GGA-PBEsol predicts that the (11-20) surface of rhombohedral Al2O3 (R-3, #148) (d_slab = 9.6 Å) has a surface energy of 1.87 J/m². As measured, Al2O3 (phase not stated) has a mean surface energy of 0.905 J/m² (face).
MEAM (force field) gives the (001) surface of monoclinic Fe2Co3 (C2/m, #12) (d_slab = 7.9 Å) a surface energy of 2.51 J/m².